DFT results

crystal, space group, case, functional, remark, result
NaClO3, P213, -, DFT-r2SCAN, -, "vibrational frequency with the highest IR intensity 970 cm^-1; integrated IR intensity (strongest peak) 839 km/mol; total integrated IR intensity 1577 km/mol; ω_LO,max 1036 cm^-1"
FeSeS, Pmn21, absolute temperature 600 K, DFT-r2SCAN, -, grain-interior phonon thermal conductivity parallel to a at 100 nm grain size 12 W m⁻¹ K⁻¹; lattice thermal conductivity κ_L of an individual 100 nm crystallite along the b axis 7.6 W m⁻¹ K⁻¹; intragrain lattice thermal conductivity along c for a grain size of 100 nm 8.2 W m⁻¹ K⁻¹
TlInS2-III, P63/mmc, at 300 K, DFT-r2SCAN, -, wavenumber below which modes carry 50% of the heat in a polycrystal with 100 nm grains 78 cm^-1; wavenumber below which modes carry 90% of the heat in a polycrystal with 100 nm grains 188 cm^-1
NaBa3TaS6 (sodium barium tantalum sulfide), R-3c, absolute temperature 600 K, r2SCAN+rVV10, -, grain-interior phonon thermal conductivity parallel to a at 100 nm grain size 0.81 W m⁻¹ K⁻¹; lattice thermal conductivity κ_L of an individual 100 nm crystallite along the b axis 0.81 W m⁻¹ K⁻¹; intragrain lattice thermal conductivity along c for a grain size of 100 nm 0.78 W m⁻¹ K⁻¹
C6H8KN5O2, C2/c, -, r2SCAN+rVV10, -, specific heat c_v at 298 K 1.03 J/g·K
CsCoScSe3 (cesium cobalt scandium selenide), Cmcm, absolute temperature 300 K, r2SCAN+rVV10, -, grain-interior phonon thermal conductivity parallel to a at 100 nm grain size 2.7 W m⁻¹ K⁻¹; lattice thermal conductivity κ_L of an individual 100 nm crystallite along the b axis 0.69 W m⁻¹ K⁻¹; intragrain lattice thermal conductivity along c for a grain size of 100 nm 1.7 W m⁻¹ K⁻¹
CsBiSiS4, P21/c, -, r2SCAN+rVV10, -, percent change in lattice parameter a per 1% change in volume 0.20; percent change in lattice parameter b per 1% change in volume 0.43; linear strain along c (%) per 1% increase in volume 0.27
Cu2HgGeTe2Se2, C2, conduction electrons, r2SCAN + spin-orbit coupling, "The undoped crystal's own electrons and holes change the coefficient by 10 μV/K or more up to 10¹⁹ per cm³ at 300 K, up to 10¹⁹ at 600 K and up to 10²⁰ at 900 K, and the second set's often at heavier doping and lower temperature too. Those values hang on the overlap, and on giving electrons and holes the same relaxation time. r2SCAN can close a real gap. HSE06 gives these bands a gap of 0.34 eV", Seebeck coefficient at 300 K and a carrier concentration of 1e+18 cm⁻³ -65 uV/K; Seebeck coefficient at 300 K and a carrier concentration of 1e+19 cm⁻³ -102 uV/K; Seebeck coefficient at 300 K and a carrier concentration of 1e+20 cm⁻³ -51 uV/K